At the GGA-PBE level, LaYSe2 (P4/mmm) (remark: doubtful: it includes the strain energy of another functional's geometry) shows an alloy formation enthalpy from the Fm-3m parent compounds LaSe and YSe of 36.93 meV per atom.